According to r2SCAN+rVV10, Ba2MgSb2 [Cmc21] has a hole effective mass along the a axis of 0.34 m0, a hole effective mass along the b axis of 0.85 m0 and a hole eff. mass (c direction) of 1.1 m0.

At the r²SCAN level, Cs3Rb3Zn2O5 [Cm] shows an effective mass of holes at an angle of 20° to [101] of 10 m0 and a hole effective mass along the b axis of 20 m0.

At the r2SCAN+rVV10 level, SiNF [Pmn21] shows a hole eff. mass (c direction) of 0.59 m0, a hole effective mass along the b axis of 3.7 m0 and a hole effective mass along the a axis of 6.9 m0.

At the r2SCAN+U level, CrSb(PO4)2 [P21/m] shows a hole effective mass along the b axis of 2.2 m0, an effective hole mass along a direction tilted 15° from the c axis of 5.1 m0 and an effective mass of holes at 15° to the bc-plane normal of 30 m0.

At the r2SCAN+rVV10 level, C18H10CuN4O4 [P-1] shows a [110] hole mass of 5.5 m0.

At the r2SCAN+U level, MnCr2TeO8 [Cmmm] shows a hole eff. mass (c direction) of 2.3 m0, a hole effective mass along the a axis of 5.4 m0 and a hole effective mass along the b axis of 6.6 m0.

At the r2SCAN+U level, Ca2MnO4 [Cmce] shows a hole effective mass along the a axis of 1.3 m0, a hole effective mass along the b axis of 2.8 m0 and a hole eff. mass (c direction) of 4.4 m0.

At the r²SCAN level, Sr2NpZrO6 [C2/m] shows a hole effective mass along the b axis of 11 m0 and a hole effective mass at 19° from the c* axis of 14 m0.

According to r²SCAN, Li3BaFeN3 [R-3] has a hole effective mass in the ab plane of 13 m0 and a hole eff. mass (c direction) of 2.4 m0.

At the r²SCAN level, LaSb5O12 [R-3m] shows a hole effective mass in the ab plane of 1.7 m0 and a hole eff. mass (c direction) of 6.6 m0.

At the r2SCAN+rVV10 level, Rb2TiI4Br2 [C2/m] shows a hole effective mass along the b axis of 0.57 m0, an effective mass of holes at an angle of 6° to [10−1] of 3.3 m0 and an effective mass of holes at an angle of 31° to [101] of 7.8 m0.

According to r2SCAN+rVV10, C13H19NO [Cc] has an effective mass of holes at an angle of 12° to [10−1] of 4.5 m0, a hole effective mass at 22° from the c* axis of 12 m0 and a hole effective mass along the b axis of 32 m0.